Y<sub>6</sub>Ge<sub>2</sub>AsTe<sub>3</sub> in C2/m, No. 12 | r2SCAN+rVV10 | ε<sub>1</sub> at 633 nm 7.5 | imaginary permittivity ε″ at 633 nm 9.9
ordered Ca<sub>2</sub>Mg<sub>0.5</sub>Zn<sub>0.5</sub> in P4/mmm, No. 123 | DFT (r2SCAN) | ε<sub>1</sub> at 633 nm -9.6 | imaginary permittivity ε″ at 633 nm 4.3